Computed values

## As2GaIn (#26), (1 1 0)-oriented surface, t_film = 10.7 Å
r2SCAN-L results
remark: doubtful: it includes the strain energy of another functional's geometry
surface energy per unit area: 0.48 J/m2

## Al3As2P (#186)
DFT (PBEsol) results
bulk modulus B: 77 GPa

## F6MgPb (#148), (11-20)-oriented surface, t_film = 5.3 Å
HSE12 results
calculated smallest direct gap: 5.376 eV

## Ca3H2Pb (#63)
r2SCAN meta-GGA results
formation enthalpy: -0.72 eV per atom

## B6CaCr2 (#71), neutral B-site vacancy (site 2 of 2), 27-site supercell
BEEF-vdW results
electronic density of states near the Fermi level (within about 0.4 eV): 0.476 states/eV per atom
degree of spin polarisation around EF: 4.48 %
total magnetic moment per cell: 1.97 μB
largest local magnetic moment (spin contribution): 1.265 μB

## Al3Ru2 (#139), Cd atom occupying a Ru lattice site, sublattice concentration 1/10
HSE06 hybrid DFT results
substitution energy: 2.79 eV

## As2HfTi2Zr (#107), neutral Ti-on-Zr antisite defect, 30-site supercell
r2SCAN meta-GGA results
electronic density of states near the Fermi level (within about 0.4 eV): 0.547 states/eV per atom

## Ca3SiSn2Sr3 (#190)
GAM results
E_mix (ref. SrCaSn and SrCaSi, both P-62m): 4.694 meV per atom

## Ag2InZn (#139), (1 0 0)-oriented surface, t_film = 8.3 Å
r2SCAN meta-GGA results
electron work function: 4.30 eV

## NbSiTi (#46)
PET-OMat-S (machine-learned potential) results
formation enthalpy: -0.65 eV per atom

## BaCu2Te2 (#62), (0 1 0)-oriented surface, t_film = 4.4 Å
HSEsol results
calculated E_gap: 2.02 eV

## B2La3N4 (#71), (1 0 0)-oriented surface, t_film = 7.2 Å
HSEsol+SOC results
remark: doubtful: it includes the strain energy of another functional's geometry
surface energy per unit area: 1.46 J/m2